| Compound | Symmetry | Method | Result |
|---|---|---|---|
| ScAu2Si | Cmcm | r2SCAN meta-GGA | unscreened Drude plasma frequency ħω_p 3.90 eV; lowest unscreened intraband plasma energy over electric-field directions 3.26 eV; lowest plasmon energy ħω_pl 13.65 eV; solar absorptance at zero transmittance 48 %; luminous transmittance of a 10 nm thick film 21 %; width of the hyperbolic region 0.06 eV |
| Mg6ZnSb | Amm2 | r2SCAN meta-GGA | unscreened Drude plasma frequency ħω_p 4.60 eV; lowest unscreened intraband plasma energy over electric-field directions 3.84 eV; lowest plasmon energy ħω_pl 12.26 eV; negative of the ratio of the real to the imaginary part of the permittivity at 633 nm 0.73; solar absorptance at zero transmittance 22 %; luminous transmittance of a 10 nm thick film 13 % |
| Ca2YMgO | P4/mmm | r2SCAN meta-GGA | unscreened Drude plasma frequency ħω_p 2.74 eV; lowest unscreened intraband plasma energy over electric-field directions 2.18 eV; lowest plasmon energy ħω_pl 8.28 eV; solar absorptance at zero transmittance 52 %; luminous transmittance of a 10 nm thick film 35 %; width of the hyperbolic region 0.00 eV |
| Sc2SbS | R-3m | r2SCAN meta-GGA | unscreened Drude plasma frequency ħω_p 3.86 eV; lowest unscreened intraband plasma energy over electric-field directions 3.03 eV; lowest plasmon energy ħω_pl 17.38 eV; solar absorptance at zero transmittance 55 %; luminous transmittance of a 10 nm thick film 37 %; width of the hyperbolic region 0.08 eV |
| Y3Sc | Imm2 | r2SCAN meta-GGA | unscreened Drude plasma frequency ħω_p 2.69 eV; lowest unscreened intraband plasma energy over electric-field directions 2.38 eV; lowest plasmon energy ħω_pl 11.97 eV; negative of the ratio of the real to the imaginary part of the permittivity at 633 nm 0.00; solar absorptance at zero transmittance 45 %; luminous transmittance of a 10 nm thick film 25 % |
| TiNbTe4 | P2/m | r2SCAN+rVV10 | unscreened Drude plasma frequency ħω_p 3.22 eV; lowest unscreened intraband plasma energy over electric-field directions 1.05 eV; lowest plasmon energy ħω_pl 17.73 eV; solar absorptance at zero transmittance 58 %; luminous transmittance of a 10 nm thick film 48 %; width of the hyperbolic region 0.14 eV |
| La3In2Sn | P-3m1 | r2SCAN meta-GGA | unscreened Drude plasma frequency ħω_p 3.00 eV; lowest unscreened intraband plasma energy over electric-field directions 2.94 eV; lowest plasmon energy ħω_pl 11.74 eV; negative of the ratio of the real to the imaginary part of the permittivity at 633 nm 0.40; solar absorptance at zero transmittance 39 %; luminous transmittance of a 10 nm thick film 26 % |
| Sr2Au3Zn2 | Cmcm | r2SCAN meta-GGA | unscreened Drude plasma frequency ħω_p 3.89 eV; lowest unscreened intraband plasma energy over electric-field directions 3.84 eV; lowest plasmon energy ħω_pl 7.41 eV; negative of the ratio of the real to the imaginary part of the permittivity at 633 nm 0.70; solar absorptance at zero transmittance 35 %; luminous transmittance of a 10 nm thick film 35 % |
| YNiGe | Pnma | r2SCAN meta-GGA | unscreened Drude plasma frequency ħω_p 3.58 eV; lowest unscreened intraband plasma energy over electric-field directions 3.14 eV; lowest plasmon energy ħω_pl 15.80 eV; solar absorptance at zero transmittance 52 %; luminous transmittance of a 10 nm thick film 33 %; width of the hyperbolic region 0.00 eV |
| Pd3Pb2Se2 | R-3m | r2SCAN meta-GGA | unscreened Drude plasma frequency ħω_p 2.09 eV; lowest plasmon energy ħω_pl 14.25 eV; solar absorptance at zero transmittance 50 %; luminous transmittance of a 10 nm thick film 26 %; width of the hyperbolic region 0.00 eV; mean interband ε″ (800–2500 nm) 26 |
| TmIn | Pm-3m | r2SCAN meta-GGA | unscreened Drude plasma frequency ħω_p 4.60 eV; lowest plasmon energy ħω_pl 12.90 eV; onset of interband transitions 0.36 eV; negative of the ratio of the real to the imaginary part of the permittivity at 633 nm 0.16; solar absorptance at zero transmittance 38 %; luminous transmittance of a 10 nm thick film 17 % |
| SrZr4Se8 | R-3m | r2SCAN+rVV10 | unscreened Drude plasma frequency ħω_p 2.81 eV; lowest unscreened intraband plasma energy over electric-field directions 0.94 eV; lowest plasmon energy ħω_pl 1.18 eV; energy width of the transparent range above the plasmon 0.46 eV; solar absorptance at zero transmittance 68 %; luminous transmittance of a 10 nm thick film 47 % |